Simulation summary

At the DFT-r2SCAN level, wurtzite ZnO with Al on 4.17% of the cation sites and compensating vacancies on 2.08% of the cation sites (stress-free, one quasi-random Zn45Al2O48 cell) (remark: the same calculation in r2SCAN+rVV10 missed its lab check) shows an electronic dielectric constant in the basal plane of 4.17 and an electronic dielectric constant along [0001] of 4.24.
According to DFT (LDA), Ga-doped wurtzite Zn0.67Mg0.33O with Ga on 4.17% of cation sites and charge-compensating vacancies on 2.08% of cation sites (unstressed, disorder represented by a single Zn29Mg16Ga2O48 quasirandom cell) (remark: the same calculation in r2SCAN+rVV10 missed its lab check) has an electronic dielectric constant in the basal plane of 3.95 and an electronic dielectric constant along [0001] of 4.02.